First-principles data

compound, system, theory, remark, isotropic hyperfine parameter a for ²⁷Al [MHz], ²⁷Al dipolar hyperfine coupling b (A_∥ = a_iso + 2b) [MHz]
sapphire (Al2O3), "Co_i defect, charge +2, spin 3/2, about Ci symmetry, nucleus: Al with 6 O at 1.83 to 2.03 Å, 3.69 Å from the atom with the most spin, mean of 2 alike", PBEsol on HSE06 geometries, the isotropic part lacks core polarization, 2.49, 0.57
AlN, "Ga_Al-Ti_Al complex, charge 0, spin 1/2, about C1 symmetry, nucleus: Al with 4 N at 1.87 to 1.89 Å, 3.19 Å from the atom with the most spin", PBEsol on HSE06 geometries, the isotropic part lacks core polarization, 10.4, 0.82